Computed values

| formula | symmetry | system | functional | result |
|---|---|---|---|---|
| CdZnTe2 | P3m1 | (11-20) facet, 8.8 Å thin film | DFT (PBEsol) | conduction band minimum below the vacuum level 3.6 eV |
| WC-type NbN | P-6m2 | substitutional tantalum on the niobium site, 1 out of 18 | DFT (PBEsol) | DOS within ~0.4 eV of E_F 0.154 states/eV per atom |